First-principles data

Compound & Symmetry & Functional & Result \\
\hline
tetragonal CuNi2Hf & I-4m2 & r2SCAN & ρ 11.48 g cm⁻³; nearest-neighbor distance averaged over all atoms 2.570 angstrom; a 3.635 angstrom; c 7.871 angstrom; avg. NN distance at the Hf site (12 neighbors) 2.643 angstrom \\
cubic PbFeRuZr & F-43m & r2SCAN & ρ 11.45 g cm⁻³; nearest-neighbor distance averaged over all atoms 2.778 angstrom; a 6.416 angstrom; avg. NN distance at the Pb site (8 neighbors) 2.778 angstrom \\